Compound & Case & Functional & Remark & Atoms-in-molecules (AIM) charge on Ti in the ground state [e] & Bader charge of Ti with the core hole (hole charge included) [e] \\
\hline
TiO₂(001) (anatase, hydroxylated, terminal OH at 4.7 nm⁻²) & surface Ti atom (bonded to 5 O, and to O of the adsorbate; 1.5 Å below the adsorbate-free surface's top heavy atom) beside the adsorbed product of the step O-Ti(OtBu)3* + H2O → O-Ti(OH)(OtBu)2* + tBuOH (earlier: Ti(OtBu)4 binds at O-H and loses OtBu as tBuOH), coverage 0.78 per nm² & r2SCAN on r2SCAN+rVV10 geometries & the real surface's full reconstruction is left out; the product may have lower forms & 2.32 & 2.11 \\